{"compound": "β-Ga2O3", "space_group": "C2/m", "system": "As on Ga's site, on the Ga site with 4 O neighbours at a mean 1.84 Å, net spin 0 μB at charge +2 and 1 μB at charge +1", "method": "r2SCAN meta-GGA", "remark": "one charge is never the lowest (negative U); the host also self-traps holes; from an extrapolated curve; such barriers missed their lab check, and real ones can be far lower", "Marcus barrier height for hole trapping at the defect with charge +1 [eV]": 0.12}
{"compound": "Si (elemental silicon)", "system": "Au(Si)–Mn(i) complex, net spin moment: 3 μB for charge +1, 4 μB for charge 0", "method": "HSE06 hybrid DFT", "remark": "may be a broken-symmetry spin state; such barriers missed their lab check, and real ones can be far lower", "electron capture barrier from Marcus theory (initial charge state +1) [eV]": 0.88, "Marcus barrier height for hole trapping at the defect with charge 0 [eV]": 0.36}
{"compound": "bixbyite In2O3", "space_group": "Ia-3", "system": "Hf on In's site next to a vacancy of O, on the In site with 6 O neighbours at a mean 2.19 Å, net spin 0 μB at charge +3 and 1 μB at charge +2", "method": "HISS", "remark": "the pair isn't bound at some charges; the host also self-traps holes; from an extrapolated curve; such barriers missed their lab check, and real ones can be far lower", "Marcus barrier height for hole trapping at the defect with charge +2 [eV]": 1.18}
{"compound": "baddeleyite-type hafnium(IV) oxide", "system": "Y(Hf)–H(i) complex, M_tot = 1 μ_B at q = -1, M_tot = 0 μ_B at q = -2, metastable state at q = -2", "method": "r2SCAN meta-GGA", "remark": "one charge is never the lowest (negative U); the pair isn't bound at some charges; one charge would lose its carrier to a band; from an extrapolated curve; such barriers missed their lab check, and real ones can be far lower", "electron capture barrier from Marcus theory (initial charge state -1) [eV]": 0.32}